Task: estimate the r²SCAN result for BaIn2(121) [Imma, No. 74].
Answer: vacuum work function 3.15 eV

Q: What does HSE give for NaHgSb [P63mc]?
A: The calculated energy gap is 0.00 eV.

Task: estimate the r²SCAN result for Co2MnSn(110) [Fm-3m, No. 225].
Answer: γ_surf 1.75 J m-2

Q: What does r²SCAN give for RbCuO [I4/mmm, No. 139]?
A: The calculated energy gap is 1.49 eV.

Task: estimate the r2SCAN+rVV10 result for Ba(SH)2 [P-3m1].
Answer: modulus of rigidity 5 GPa and elastic modulus 14 GPa

Task: estimate the r2SCAN+U result for LiV3O3F7 [P1].
Answer: ρ_calc 3.39 g/cm³

Task: estimate the r²SCAN result for MnAu7 [I4/mmm].
Answer: ρ_calc 17.24 g/cm³, energy relative to competing phases 7 meV per atom, cohesive energy (E_coh) 3.52 eV/atom and electronic density of states at the Fermi level N(E_F) 0.28 per eV per atom

Task: estimate the diffusion Monte Carlo on cohesion (with LDA's fixed nodes) result for Sr4SbAsO [I4mm].
Answer: cohesive energy E_coh from diffusion quantum Monte Carlo 3.90 eV/atom

Task: estimate the r2SCAN+rVV10 result for the (-111) surface of Te2Br2Cl2 [P1].
Answer: γ_surf 0.23 J m-2

Q: What does r²SCAN give for Mn5Ga3 [Cmmm, No. 65]?
A: The modulus of rigidity is 55 GPa and the elastic modulus is 135 GPa.

Q: What does r²SCAN give for Ta6Mo5Fe [Immm, No. 71]?
A: The V/N is 16.3 Å³ per atom.

Q: What does PBEsol+DMFT at 600 K with a fixed double counting, paramagnetic give for Ti4MoC4 [I4/m, No. 87]?
A: The energy gap from paramagnetic DMFT is 0.0 eV, the mass renormalisation factor within DMFT is 1.13, the DMFT Sommerfeld coefficient per mole of formula units is 10.5 mJ/(mol K²), the max. local √⟨m_z²⟩ (DMFT) is 1.75 μB and the maximum persistent local moment μ_loc (one Cartesian component, paramagnetic DMFT) is 0.16 μB.

Q: What does r²SCAN give for antiperovskite Mn3ZnN?
A: The maximum on-site magnetic moment is 3.02 μB, the net magnetization is 0.00 T, the magnitude of the spin polarization at the Fermi level is 0.00 % and the energy by which FM order is favored over the best competing order is -23 meV per magnetic atom.
When Mn3ZnN (Pm-3m) is measured, the ordered moment is 1 μB (cubic, for Mn, 4.2 K, Mn II site).

Task: estimate the DFT (r2SCAN+U) result for ZnVO3 [C2/c] (start: r²SCAN+U).
Answer: band gap of the r2SCAN+U starting point for G0W0 0.39 eV

Task: estimate the HSE result for CsLu2Cu3Se5 [Cmcm, No. 63].
Answer: calculated energy gap 2.09 eV

Task: estimate the r²SCAN result for Sr2Ni5Cu12 [R-3m].
Answer: ρ_calc 7.90 g/cm³, energy relative to competing phases 28 meV per atom, cohesive energy (E_coh) 3.89 eV/atom and electronic density of states at the Fermi level N(E_F) 0.44 per eV per atom